DFT results

- AlSc in Pm-3m, Cl(i) migration, highest TS for 3D diffusion, Cl coordination: 1 Al + 2 Sc, off-lattice host Al: DFT (r2SCAN) (remark: rough, from a coarse k-mesh) Ω_rel 29.4 Å³
- rutile O2Sn, vacancy–F defect pair (V(Sn)–F(O)), charge -2, spin 1/2, about C1 symmetry, nucleus: O with 2 Sn at 2.07 to 2.10 Å, with the most spin: DD-PBE0 on HSE06 geometries isotropic part of the ¹⁷O hyperfine tensor -50.8 MHz, axial component of the ¹⁷O hyperfine tensor, (A∥ − A_iso)/2 -134 MHz, ¹⁷O NQCC -14.2 MHz, ∫(ρ↑ − ρ↓) dV over the atom's Voronoi cell 0.913 electrons
- β-Si3N4 in P63/m, Hf on Si's site next to P on Si's site, charge -3, C1 symmetry, atom: the defect's P, with 2 N as neighbours: HSE06 at r²SCAN's lattice (remark: further local modes may be missing) Einstein frequency along the stiffest axis (all other atoms fixed) 422 1/cm
- gaseous IrMeCl2⁺, quartet, cation of: dichloro(methyl)iridium: B2GP-PLYP-D3(BJ)//ωB97X-D3(BJ) (remark: a ground state's spin is unsure) Eel(doublet) − Eel(quartet) -0.07 eV
- polar orthorhombic (Pca21) ZrO2 with Ga on 6.25% of the cation sites and F on 3.12% of the anion sites, zero external stress, one special quasi-random Zr30Ga2O62F2 cell, domain-wall-free switching with interchange of the spacer and polar layers: HSE06 on r²SCAN+rVV10 geometries (remark: not checked against measurements) ferroelectric switching barrier 43.9 meV per formula unit
- gas-phase dissociative ionization e⁻ + VCl3(NMe2) → VCl2(NMe2) + Cl⁺ + 2 e⁻: B2GP-PLYP-D3(BJ)//ωB97X-D3(BJ) (remark: not checked against measurements; spin-contaminated) Eth (thermochemical, 0 K) 15.78 eV
- bulk YF3 in Pnma, etch reaction YF3(s) + 2 NH3(g) → YF3(NH3)2(g): HSE06-D3(BJ)//r²SCAN+rVV10 (remark: only r2SCAN+rVV10 has a lab check's verdict) overall energy of reaction per atom etched 2.14 eV
- aqueous cleavage of the Ge-Ge bond of GeH2(GeH3)-GeH3 (a cluster model of germanium) by F⁻ with NH4⁺, direct reaction with 1 M pre-associated etchant without forming an adduct, 3 extra explicit solvent waters: ωB97M-V/SMD//B3LYP-D4 (remark: this method missed its lab check; ωB97M-V's barriers for Ge and SiGe are far above those from measured etch rates) activation free energy at 25 °C (largest rise from the reactants or any earlier minimum) 154.2 kJ mol⁻¹, log₁₀(k_TST/s⁻¹) per bond (25 °C, [preassociated etchant] = 1 M) -14.2